First-principles data

r2SCAN on r2SCAN+rVV10 geometries predicts that a Pca2_1 HfO₂ (111) slab in vacuum (5 cation layers) (polarized along c, with OH⁻ and H⁺ bound to the positive and negative surfaces respectively, each at a coverage of 1 per 45 Å²) (remark: not checked against measurements) has a γ_surf (mean of both faces, relative to the crystal and free H2O at 0 K) of 1.06 J/m^2, an energy with respect to the bulk monoclinic (P21/c) phase and isolated H₂O at 0 K of 359.1 meV per cation, an energy of the parent bulk crystal relative to the bulk monoclinic (P21/c) phase of 61.7 meV per cation and a reaction energy relative to the bare film per pair of charges added to the surfaces, with uptake of H₂O (negative if favorable) of -2.473 eV.

one-shot HSE06 on r2SCAN+rVV10 orbitals and geometries predicts that a Pca2_1 ZrO₂ (010) slab in vacuum (6 cation layers) (bare slab, in-plane cell relaxed, areas taken before relaxation, polar axis [001]) (remark: not checked against measurements) has a γ_surf (mean of both faces) of 1.73 J/m^2, a relative energy ΔE referenced to monoclinic P21/c bulk of 544.1 meV per cation and an energy of the parent bulk crystal relative to the bulk monoclinic (P21/c) phase of 62.4 meV per cation.

one-shot HSE06 on r2SCAN+rVV10 orbitals and geometries predicts that a vacuum-separated Hf₀.₅Zr₀.₅O₂ (111) slab containing 5 cation planes and constructed from the nonpolar orthorhombic structure (space group Pbcn) (bare slab biaxially strained by +1.5%, Hf and Zr on alternating cation planes, indices based on a 4.9 × 5.7 × 5.2 Å unit cell) (remark: not checked against measurements) has a γ_surf (mean of both faces, relative to the equally strained crystal) of 1.28 J/m^2, a ΔE vs. unstrained bulk m-phase (P21/c) of 495.1 meV per cation and an E_bulk(parent crystal, same strain) − E_bulk(monoclinic P21/c, unstrained) of 96.2 meV per cation.

RPBE//rev-vdW-DF2 gives a Rh2 Si1(010) slab [Pnma] (axes: 5.5 × 3.9 × 7.4 Å) (remark: not checked against measurements) a γ_surf of 1.76 J/m^2.

RPBE//rev-vdW-DF2 predicts that a rhodium metal(211) slab [Fm-3m] (remark: not checked against measurements) has a γ_surf of 2.11 J/m^2.

rev-vdW-DF2 predicts that an Al1 Cu1(100) slab [C2/m] (outer planes as cut: Al/Al/Cu/AlCu at depths of 0.0/0.3/0.5/1.5 Å, axes: 12.1 × 4.1 × 6.9 Å) (remark: not checked against measurements) has a γ_surf (at mid-range chemical potentials) of 1.59 J/m^2, a γ_surf (Al-poor limit) of 1.65 J/m^2 and a γ_surf (Al-rich limit) of 1.54 J/m^2.

PBEsol on r2SCAN+rVV10 geometries gives an unsupported (100) nanosheet of 8 cation layers taken from the Pbcn polymorph of SnO₂ (isostructural with α-PbO₂) (indices based on a 4.7 × 5.7 × 5.2 Å unit cell, bare surfaces) (remark: not checked against measurements) a γ_surf (mean of both faces) of 1.72 J/m^2, a total energy minus that of the bulk rutile (P42/mnm) phase of 445.4 meV per cation, an energy of the bulk counterpart above bulk rutile (P42/mnm) of 42.4 meV per cation and an abs(E_vac(top face) − E_vac(bottom face)) of 0.00 eV.

LDA on r2SCAN+rVV10 geometries gives a free-standing (010) film of 10 cation layers cut from β (C2/m) Ga2O3 (indexed on a 12.2 × 3.0 × 5.8 Å cell, with 3 HCl taken up on each face per 69 Å² cell) (remark: not checked against measurements) a γ_surf (mean of both faces, relative to the crystal and free HCl at 0 K) of 0.03 J/m^2, an energy relative to the bulk β (C2/m) phase and free HCl at 0 K of 6.4 meV per cation and a total-energy change on adsorption per HCl added to the pristine slab (negative if stabilizing) of -2.284 eV.

rev-vdW-DF2 gives an Al5 W1(10-11) slab [P6₃22] (outer planes as cut: Al/Al/Al/Al at depths of 0.0/0.3/0.6/1.0 Å, number 1 by rising energy of 3 such terminations, which differ deeper down) (remark: not checked against measurements) a γ_surf (at mid-range chemical potentials) of 1.59 J/m^2, a γ_surf (Al-poor limit) of 1.67 J/m^2 and a γ_surf (Al-rich limit) of 1.52 J/m^2.

optB88-vdW//rev-vdW-DF2 gives a cobalt disilicide(111) slab [Fm-3m] (outer planes as cut: Co/Si/Si/Co at depths of 0.0/0.8/2.3/3.1 Å) (remark: not checked against measurements) a γ_surf (at mid-range chemical potentials) of 2.76 J/m^2.

PBEsol on r2SCAN+rVV10 geometries gives a free-standing (01-12) film of 8 cation layers cut from α (corundum, R-3c) Al2O3 (indexed on a 4.8 × 4.8 × 13.0 Å cell, with 1 × (O replaced by NH) on each face per 24 Å² cell) (remark: not checked against measurements) a γ_surf (mean of both faces, relative to the crystal and free NH3 and H2O at 0 K) of 2.55 J/m^2, an energy relative to the bulk α (corundum, R-3c) phase and free NH3 and H2O at 0 K of 483.3 meV per cation and an energy per O-to-NH exchange on the clean film by reaction with NH₃ and loss of H₂O (products minus reactants) of 1.084 eV.

PBEsol on r2SCAN+rVV10 geometries predicts that free-standing wz-ZnO(10-10) (bulk space group P6_3mc, thickness of 6 cation layers) (biaxial strain ε = -2%, bare surfaces) (remark: not checked against measurements) has a γ_surf (mean of both faces, relative to the equally strained crystal) of 1.10 J/m^2, an energy relative to the bulk wurtzite (P63mc) phase without strain of 196.8 meV per cation, an energy of the equally strained crystal that it was cut from relative to the bulk wurtzite (P63mc) phase without strain of 12.4 meV per cation and an abs(E_vac(top face) − E_vac(bottom face)) of 0.02 eV.

rev-vdW-DF2 gives a scandium monosilicide(001) slab [Cmcm] (axes: 4.0 × 9.9 × 3.7 Å) (remark: not checked against measurements) a γ_surf of 1.59 J/m^2.

RPBE//rev-vdW-DF2 gives a tantalum trialuminide(213) slab [I4/mmm] (outer planes as cut: Al/Al/Ta/Al at depths of 0.0/0.4/0.7/1.1 Å, axes: 3.8 × 3.8 × 8.6 Å) (remark: not checked against measurements) a γ_surf (at mid-range chemical potentials) of 1.64 J/m^2.

one-shot HSE06 on r2SCAN+rVV10 orbitals and geometries predicts that a free-standing (112) film of 6 cation layers cut from anatase (I41/amd) TiO2 (with 1 × (3 O replaced by 2 N) on each face per 29 Å² cell) (remark: not checked against measurements) has a γ_surf (mean of both faces, relative to the crystal and free NH3 and H2O at 0 K) of 3.60 J/m^2, an energy to replace 3 O of the bare film with 2 N, using NH₃ and producing H₂O (negative if favored) of 4.992 eV and an ionisation energy minus that of the adsorbate-free film (taken from the bulk valence band edge, mean of both sides) of -1.08 eV.

r2SCAN+rVV10//rev-vdW-DF2 predicts that a ruthenium monosilicide(111) slab [Pm-3m] (outer planes as cut: Ru/Si/Ru/Si at depths of 0.0/0.8/1.7/2.5 Å) (remark: not checked against measurements) has a γ_surf (at mid-range chemical potentials) of 2.63 J/m^2.

r2SCAN+rVV10 predicts that free-standing wz-AlN(10-10) (bulk space group P6_3mc, thickness of 6 cation layers) ((2×1) cell, 1 NH₃(ads)/31 Å² on each side) (remark: not checked against measurements) has a γ_surf (mean of both faces, relative to the crystal and free NH3 at 0 K) of 1.26 J/m^2, an excess energy over bulk wurtzite (space group P63mc) and isolated NH₃ at 0 K of 201.9 meV per cation and a total-energy change on adsorption per NH₃ added to the pristine slab (negative if stabilizing) of -2.663 eV.

rev-vdW-DF2 predicts that the (0001) surface of Ti5Si3 [P63/mcm] (outer planes as cut: Ti3Si3/Ti2/Ti3Si3/Ti2 at depths of 0.0/1.3/2.6/3.8 Å) (remark: not checked against measurements) has a γ_surf (at mid-range chemical potentials) of 2.13 J/m^2, a γ_surf (Si-poor limit) of 2.24 J/m^2 and a γ_surf (Si-rich limit) of 2.02 J/m^2.

r2SCAN+rVV10//rev-vdW-DF2 predicts that a nickel monosilicide(102) slab [Pnma] (outer planes as cut: Ni/Si/Ni/Si2 at depths of 0.0/0.5/0.6/0.9 Å, axes: 5.2 × 3.4 × 5.6 Å) (remark: not checked against measurements) has a γ_surf of 2.34 J/m^2.

r2SCAN+rVV10//rev-vdW-DF2 gives a titanium trialuminide(211) slab [I4/mmm] (outer planes as cut: Al/Al/Al/Ti at depths of 0.0/0.4/0.8/1.3 Å, axes: 3.8 × 3.8 × 8.6 Å) (remark: not checked against measurements) a γ_surf (at mid-range chemical potentials) of 1.89 J/m^2.